Calculations on an O atom (in C3CoNO4; bonded to C and Co) of reacted Co(CO)3(NO) (split into C2CoNO3 (on Ir) and CO (on Ir and O)) on Ir(111), with a quarter layer of O in fcc hollows (2×2) (coverage 0.98 per nm²) with RPBE ΔSCF on r2SCAN+rVV10 geometries (remark: not checked against measurements; other products may be lower) yield an O 1s BE shift (after adding the work function of the surface without adsorbates, reference: O attached to C in Co(CO)₃(NO) vapor) of -3.61 eV.